{"compound": "low-cristobalite SiO2(101) (single-silanol coverage: 4.9 nm⁻²)", "system": "band of the O-H stretch of weakly hydrogen-bonded OH bonded to Si (the higher in wavenumber of 2 such; one mode per cell) at the reacting site after the step Hf-O-H* + HfCl4 → Hf-O-HfCl3* + HCl (earlier: HfCl4 binds at O-H and loses Cl as HCl, then H2O replaces the grafted group's Cl with OH, releasing HCl (three times)), 1.6 nm² cell", "method": "rev-vdW-DF2", "remark": "not checked against measurements; the product may have lower forms", "IIR per cell (E ⊥ surface) [km/mol]": 170}
{"compound": "fully H-covered Si(111) surface (one terminal H per first-layer Si)", "system": "band of the antisymmetric Mo-O stretch of O bonded to Mo (one mode per cell) at the reacting site after the step Si-H* + MoO2Cl2 → Si-MoO2Cl* + HCl, 1.2 nm² cell", "method": "GGA-PBEsol", "remark": "not checked against measurements; the product may have lower forms; rough, from few k-points", "IIR per cell (in-plane, x + y) [km/mol]": 270}
{"compound": "β-Si3N4(0001) with 6.0 NH2 and 6.0 NH per nm²", "system": "band of the rock of CH3 bonded to N (the highest in wavenumber of 3 such; 3 modes per cell) at the reacting site after the step N-H* + Hf(NMe2)4 → N-Hf(NMe2)3* + HNMe2, 1.5 nm² cell", "method": "r2SCAN+rVV10", "remark": "not checked against measurements; the product may have lower forms", "IIR per cell (E ⊥ surface) [km/mol]": 14}